Crystal  Case  Theory  Remark  Result
rutile-phase TiO2  (110) film strained 50% of the way to the lattice of RhO2, space group Cmm2, the ideal rutile cell's axes a ≤ b  DFT (PBEsol)  not checked against measurements; functionals disagree on how polar it is; undoped rutile TiO2 comes out much too soft  average polar displacement of Ti along a 0.000 Å; average polar shift of Ti in the b direction 0.000 Å; average Ti polar off-centering along c 0.096 Å
clean (100) surface of TiN  C atom (in C4H12NSi; bonded to 3 H and Si; one of 2 alike) of the adsorbed product of the step SiMe2(NMe2)2 → SiMe2(NMe2)* + NMe2*, surface coverage 0.86 nm⁻²  r²SCAN on r²SCAN+rVV10 geometries  the product may have lower forms; the hole is probably overscreened in this small cell  C Bader charge (core-hole state, incl. hole charge) -1.35 e; number of electrons gained by the adsorbate on core-hole formation from Bader analysis, which overestimates the charge transfer 0.63
freestanding ZrO2 membrane with (001) faces and 6 cation layers, derived from the tetragonal P42/nmc polymorph  indices w.r.t. 3.6×3.6×5.2 Å cell, 1×2 in-plane repeat, clean  r²SCAN+rVV10  the same calculation in HSE06 missed its lab check; the k-mesh can miss a band edge  mean bulk-based ionization potential (IP) of the top and bottom surfaces 8.11 eV
clean (110) surface of NiAl  surface Ni atom (bonded to 6 Al and 4 Ni; 0.2 Å below the surface's top heavy atom; one of 8 alike)  r²SCAN on r²SCAN+rVV10 geometries  -  Q_Bader of Ni (ground state) -1.72 e; Ni Bader charge (core-hole state, incl. hole charge) -0.91 e